Computed values

With PBEsol, we obtain for ScPt5Si [P4/mmm] a lowest Γ-point phonon frequency excluding acoustic modes (imaginary reported as negative) of 83.22 cm-1, an ab-plane electron-phonon resistivity at 300 K of 10.03 μΩ-cm, a c-axis electron-phonon resistivity at 300 K of 15.05 μΩ-cm, a λ_e-ph of 0.185 and an electron MFP at 300 K of 18.25 nm.
With r²SCAN+D3(BJ), we obtain for Mg5InZn [No. 123] (remark: doubtful: the k-mesh, or the interpolation on it, may be too coarse) an average DOS within approximately ±0.2 eV of the Fermi level of 0.368 states/eV per atom.